DFT results

r²SCAN predicts that Nb2TaV2Al [C2/m, monoclinic] has a mean distance from V to its 6 nearest neighbours of 2.545 Å and a mean distance from Ta to its 6 nearest neighbours of 2.589 Å. HSE06 gives CeCr2CSi2 [P4/mmm, tetragonal] a density of states within about 0.4 eV of the Fermi level of 0.542 states/eV per atom. LDA predicts that the IrCo2Ni(11-20) surface [P-6m2, hexagonal] (5.2 Å thin film) has a work function of 4.76 eV. r²SCAN predicts that PtAs [P63/mmc] has a volume of 17.8 Å³/atom. PBEsol predicts that Ba2SrCaTe4 [P2/m, monoclinic] has a volume of 37.7 Å³/atom. N12 predicts that yttrium-site calcium in YP5 [P21/m, monoclinic] (1 out of 6) has a substitution energy of 1.32 eV. HSE06 predicts that copper-site silver (site 1 of 2) in Cu4Ga3AlO8 [P2/m, monoclinic] (1 out of 8) (remark: doubtful: it includes the strain energy of another functional's geometry) has a substitution energy of 0.78 eV. HSE06 gives the Cs4RhO4(010) surface [C2/m, monoclinic] (9.9 Å thin film) a calculated band gap of 2.08 eV.